Within strained cells' stresses (r²SCAN), AlSiCN (P3m1) is found to have a longitudinal elastic constant supplied to AMSET of 427 GPa.
tetragonal AgCuCdSiSe4 (I-4) was studied in strained cells' stresses (r²SCAN), where its longitudinal elastic constant supplied to AMSET equals 87 GPa.
monoclinic Cu2SiTe3 (Cc) (temperature: 600, bands: hse06, carriers: holes, doping: 19) was studied in strained cells' stresses (r²SCAN+rVV10), where its longitudinal elastic constant supplied to AMSET equals 100 GPa.
Within strained cells' stresses (r²SCAN+rVV10), SiSe2 (P42/nmc) (temperature: 300, carriers: holes, doping: 19) is found to have a longitudinal elastic constant supplied to AMSET of 56 GPa.
Within strained cells' stresses (r²SCAN), Cu2O (Pn-3m) is found to have a longitudinal elastic constant supplied to AMSET of 137 GPa.
Within strained cells' stresses (r²SCAN), tetragonal ZnIn2Te4 (I-4) (temperature: 600, bands: hse06, carriers: holes, doping: 19) is found to have a longitudinal elastic constant supplied to AMSET of 51 GPa.
Within strained cells' stresses (r²SCAN), scheelite-type CaWO4 is found to have a longitudinal elastic constant supplied to AMSET of 136 GPa.
Within strained cells' stresses (r²SCAN), tetragonal Rb2MgSiTe4 (I-42m) is found to have a longitudinal elastic constant supplied to AMSET of 32 GPa.
Sr3BiN (Pm-3m) was studied in strained cells' stresses (r²SCAN), where its longitudinal elastic constant supplied to AMSET equals 101 GPa.
orthorhombic Rb2MgTe2 (Ibam) was studied in strained cells' stresses (r²SCAN+rVV10), where its longitudinal elastic constant supplied to AMSET equals 28 GPa.
tetragonal Sc2MoO6 (P4_2/mnm) was studied in strained cells' stresses (r²SCAN), where its longitudinal elastic constant supplied to AMSET equals 315 GPa.
Within strained cells' stresses (r²SCAN), tetragonal Ag2MgSiTe4 (I-42m) is found to have a longitudinal elastic constant supplied to AMSET of 63 GPa.
trigonal Ca9Sn3O2 (P-3m1) was studied in strained cells' stresses (r²SCAN), where its longitudinal elastic constant supplied to AMSET equals 106 GPa.
Within strained cells' stresses (r²SCAN+rVV10), rhombohedral ordered CdSe0.5S0.5 (R3m) is found to have a longitudinal elastic constant supplied to AMSET of 78 GPa.
Ruddlesden-Popper Ba2ZrO4 (I4/mmm) was studied in strained cells' stresses (r²SCAN), where its longitudinal elastic constant supplied to AMSET equals 196 GPa.
Within strained cells' stresses (r²SCAN+rVV10), Mg2VN3 (Cmc21) is found to have a longitudinal elastic constant supplied to AMSET of 208 GPa.